At the r2SCAN + defect scattering theory level, aluminum-site nickel in Mo3Al (space group Pm-3n, No. 223) (remark: not checked against measurements) shows a specific residual resistivity (dilute limit) of 14.5 μΩ cm per at.%.